Computed values

ordered Mg$_{0.5}$Zn$_{0.5}$O [Cm, #8]
functional: SevenNet-0 (machine-learned potential)
energy relative to the Cm ordering with 56% unlike pairs: -1.987 meV/atom